{"compound": "t-phase (P42/nmc) Hf0.5Zr0.5O2 with Gd and Ga dopants on 3.12% and 3.12% of the cation sites and compensating vacancies on 1.56% of the O sublattice", "system": "stress-free, one quasi-random Hf15Zr15GdGaO63 cell", "method": "LDA", "remark": "not checked against measurements", "average high-frequency dielectric constant ε∞": 5.32}
{"compound": "P21/c-phase Hf0.5Zr0.5O2 with 3.12% of cation sites La, 3.12% of cation sites Gd and 1.56% of O sites vacant to compensate charge", "system": "stress-free, one quasi-random Hf15Zr15LaGdO63 cell", "method": "PBEsol", "remark": "not checked against measurements", "average high-frequency dielectric constant ε∞": 5.09}
{"compound": "polar orthorhombic (Pca21) Hf0.5Zr0.5O2 with Cd on 3.12% of the cation sites and compensating vacancies on 1.56% of the O sites", "system": "stress-free, one quasi-random Zr16Hf15CdO63 cell", "method": "r2SCAN+rVV10", "remark": "not checked against measurements", "average high-frequency dielectric constant ε∞": 4.88}
{"compound": "O-deficient, Mg-doped monoclinic HfO2 (P21/c), 6.25% of cation sites holding Mg and 3.12% of O sites empty for charge neutrality", "system": "stress-free, one quasi-random Hf30Mg2O62 cell", "method": "r²SCAN", "remark": "not checked against measurements", "average high-frequency dielectric constant ε∞": 4.42}
{"compound": "ZrO2 (monoclinic, P21/c) with an overall La cation-site occupancy of 12.5%, a compensating O-site vacancy fraction of 3.12% and dopants filling in sequence consecutive cation planes parallel to the polar phase's ac plane", "system": "stress-free, Zr28La4O62 cell", "method": "LDA", "remark": "not checked against measurements", "average high-frequency dielectric constant ε∞": 5.23}
{"compound": "HfO2 in the tetragonal P42/nmc structure with Gd replacing 6.25% of the cations, charge-balanced by vacancies on 1.56% of the O sites", "system": "clamped to the polar phase's (111) plane at +3% biaxial strain, in its own lowest orientation, one quasi-random Hf30Gd2O63 cell", "method": "r²SCAN", "remark": "not checked against measurements; the tetragonal cell is distorted, and is tetragonal only on average", "average high-frequency dielectric constant ε∞": 4.60}
{"compound": "yttrium and tantalum co-doped tetragonal-phase HfO2 (P42/nmc), at 12.5% and 12.5% of cation sites, respectively", "system": "stress-free, one quasi-random Hf24Y4Ta4O64 cell", "method": "r²SCAN", "remark": "not checked against measurements; the tetragonal cell is distorted, and is tetragonal only on average", "average high-frequency dielectric constant ε∞": 4.73}
{"compound": "ZrO2 with the monoclinic P21/c structure and dual cation substitution by La (6.25%) and Ta (6.25%)", "system": "stress-free, one quasi-random Zr28La2Ta2O64 cell", "method": "r2SCAN+rVV10", "remark": "not checked against measurements", "average high-frequency dielectric constant ε∞": 4.93}